DFT results

According to ωB97X-D3(BJ), the pre-reaction complex of the gas-phase ligand exchange Ta(CH3)3Cl2 + SiH3N(CH3)2 → Ta(N(CH3)2)(CH3)3Cl + SiH3Cl (spin multiplicity 1) has a Si-Cl distance (bond that the reaction forms) of 3.54 Å and a Si-Cl Mayer bond order (bond that the reaction forms) of 0.02.

According to ωB97X-D3(BJ), the vapor-phase conversion of Si(OCH3)4 and AlCl3 into SiCl(OCH3)3 and Al(CH3O)Cl2 by exchange of ligands has a Si-Cl distance (new bond in the first product) of 2.06 Å, a Si-Cl Mayer bond order (new bond in the first product) of 1.11, a Hirshfeld charge on the Si in the first product of 0.51 e, a Al-O distance (new bond in the second product) of 1.67 Å, a Al-O Mayer bond order (new bond in the second product) of 1.25 and a Hirshfeld charge on the Al in the second product of 0.60 e.

According to ωB97X-D3(BJ), the gas-phase addition Nb((CH3)3CN)(N(CH3)2)3 + SiH2Cl2 → Nb(SiH2ClNC(CH3)3)(N(CH3)2)3Cl has a Si-Cl distance (broken bond, in the product) of 5.52 Å, a Si-Cl Mayer bond order (broken bond, in the product) of 0.00, a Nb-Cl distance (new bond in the product) of 2.49 Å, a Nb-Cl Mayer bond order (new bond in the product) of 1.07, a Si-N distance (new bond in the product) of 1.71 Å and a Si-N Mayer bond order (new bond in the product) of 1.12.